Calculated properties

Q: What does r²SCAN+rVV10 give for BaHgI4 (#141)?
A: The quadrupole coupling size (Hg) is 86.7 MHz and the highest NQR line (Hg) is 43.4 MHz.

Task: estimate the r²SCAN result for the 197Au Mössbauer spectrum of Cu2Au2Zn7 (C2/m).
Answer: quadrupole splitting (Au) 1.37 mm/s, field gradient Vzz (Au) 12.8 ×10²¹ V/m² and field gradient's asymmetry (Au) 0.12